DFT results

With PBEsol on r2SCAN geometries, we obtain for vacancy-mediated Si self-diffusion in WSi₂ (space group I4/mmm, tetragonal) (self-diffusion, rich conditions limited only by precipitation of the pure elements or spontaneous vacancies, not by secondary compounds) (remark: the same calculation in r2SCAN missed its lab check; may not be converged with the cell's size; diffusion in real samples may be far faster) a W-rich activation energy for diffusion via equilibrium vacancies of 2.31 eV and a Si-rich activation energy for diffusion via equilibrium vacancies of 2.98 eV.
Calculations on vacancy-mediated migration of Au in Ta₂N (space group P3̄1m, trigonal) (Ta-substitutional, in a pair with V_Ta, rich limits at Δμi = 0 or zero vacancy formation energy, whichever is reached first, without other compounds) with RPBE on r2SCAN geometries (remark: the same calculation in r2SCAN missed its lab check; diffusion in real samples may be far faster) yield a Ta-rich activation energy for diffusion via equilibrium vacancies of 5.47 eV and a N-rich activation energy for diffusion via equilibrium vacancies of 4.29 eV.
With r2SCAN, we obtain for vacancy-mediated migration of Ru in TaN (space group P6̄m2, hexagonal) (Ta-substitutional, in a pair with V_Ta, rich limits at Δμi = 0 or zero vacancy formation energy, whichever is reached first, without other compounds) (remark: this method missed its lab check; diffusion in real samples may be far faster) a Ta-rich activation energy for diffusion via equilibrium vacancies of 6.01 eV and a N-rich activation energy for diffusion via equilibrium vacancies of 3.35 eV.
Calculations on vacancy-mediated migration of Si in ScAl₃ (space group Pm3̄m, cubic) (Al-substitutional, in a pair with V_Al, rich limits at Δμi = 0 or zero vacancy formation energy, whichever is reached first, without other compounds) with optB86b-vdW on r2SCAN geometries (remark: the same calculation in r2SCAN missed its lab check; diffusion in real samples may be far faster) yield an Al-rich activation energy for diffusion via equilibrium vacancies of 2.30 eV and a Sc-rich activation energy for diffusion via equilibrium vacancies of 1.66 eV.
With optB86b-vdW on r2SCAN geometries, we obtain for vacancy-mediated migration of W in TiRu (space group Pm3̄m, cubic) (Ti-substitutional, in a pair with V_Ti, rich limits at Δμi = 0 or zero vacancy formation energy, whichever is reached first, without other compounds) (remark: the same calculation in r2SCAN missed its lab check; diffusion in real samples may be far faster) a Ru-rich activation energy for diffusion via equilibrium vacancies of 5.31 eV and a Ti-rich activation energy for diffusion via equilibrium vacancies of 6.84 eV.
Calculations on vacancy-mediated migration of Li in MoSi₂ (space group I4/mmm, tetragonal) (Si-substitutional, in a pair with V_Si, rich limits at Δμi = 0 or zero vacancy formation energy, whichever is reached first, without other compounds) with PBEsol on r2SCAN geometries (remark: the same calculation in r2SCAN missed its lab check; may not be converged with the cell's size; diffusion in real samples may be far faster) yield a Mo-rich activation energy for diffusion via equilibrium vacancies of 2.72 eV and a Si-rich activation energy for diffusion via equilibrium vacancies of 3.62 eV.
Calculations on Ru migration by the vacancy mechanism in TaC (space group Fm-3m) (on Ta's site, paired with a vacancy of Ta, rich limits set by the pure elements or spontaneous vacancies, ignoring other compounds) with RPBE on r2SCAN geometries (remark: the same calculation in r2SCAN missed its lab check; diffusion in real samples may be far faster) yield a Ta-rich activation energy for diffusion via equilibrium vacancies of 6.78 eV and a C-rich activation energy for diffusion via equilibrium vacancies of 6.37 eV.
Calculations on vacancy-mediated migration of W in ZrB₂ (space group P6/mmm, hexagonal) (Zr-substitutional, in a pair with V_Zr, rich limits at Δμi = 0 or zero vacancy formation energy, whichever is reached first, without other compounds) with PBEsol on r2SCAN geometries (remark: the same calculation in r2SCAN missed its lab check; may not be converged with the cell's size; diffusion in real samples may be far faster) yield a Zr-rich activation energy for diffusion via equilibrium vacancies of 12.08 eV and a B-rich activation energy for diffusion via equilibrium vacancies of 8.84 eV.
Calculations on vacancy-mediated migration of Ag in Re (space group P6₃/mmc, hexagonal) (occupying the Re lattice site, associated with a missing Re atom) with r2SCAN (remark: this method missed its lab check on differences between solutes) yield an intrinsic diffusion activation energy (equilibrium vacancies) of 4.84 eV and an activation energy of diffusion at a fixed vacancy concentration of 1.59 eV.
With r2SCAN, we obtain for vacancy-mediated migration of Ti in AlNi (space group Pm3̄m, cubic) (Ni-substitutional, in a pair with V_Ni, rich limits at Δμi = 0 or zero vacancy formation energy, whichever is reached first, without other compounds) (remark: this method missed its lab check; an upper bound; diffusion in real samples may be far faster) a Ni-rich activation energy for diffusion via equilibrium vacancies of 3.78 eV and an Al-rich activation energy for diffusion via equilibrium vacancies of 2.72 eV.
With optB86b-vdW on r2SCAN geometries, we obtain for vacancy-mediated migration of Mo in W₂C (space group P3̄1m, trigonal) (W-substitutional, in a pair with V_W, rich limits at Δμi = 0 or zero vacancy formation energy, whichever is reached first, without other compounds) (remark: the same calculation in r2SCAN missed its lab check; diffusion in real samples may be far faster) a W-rich activation energy for diffusion via equilibrium vacancies of 4.38 eV and a C-rich activation energy for diffusion via equilibrium vacancies of 4.30 eV.
Calculations on vacancy-mediated migration of Ni in Mo (space group Im3̄m, cubic) (occupying the Mo lattice site, associated with a missing Mo atom) with RPBE on r2SCAN geometries (remark: the same calculation in r2SCAN missed its lab check on differences between solutes) yield an intrinsic diffusion activation energy (equilibrium vacancies) of 3.60 eV and an activation energy of diffusion at a fixed vacancy concentration of 0.81 eV.